DFT results

With r2SCAN+rVV10, we obtain for wurtzite Al0.67Sc0.33N with Mg on 2.08% of the cation sites and Ti on 2.08% of the cation sites (stress-free, one quasi-random Al30Sc16TiMgN48 cell, uniform polarization reversal through the layered hexagonal structure) a mean anion displacement relative to the cations of 1.031 Å and an effective anion charge averaged over the switching path of -3.03 e.
With B2GP-PLYP-D3(BJ)//ωB97X-D3(BJ), we obtain for the gas-phase dissociative ionization e⁻ + AuCl(CNMe) → Au(CNMe)⁺ + Cl + 2 e⁻ (CNMe: methyl isocyanide) (remark: not checked against measurements) a thermochemical threshold at 0 K of 11.10 eV.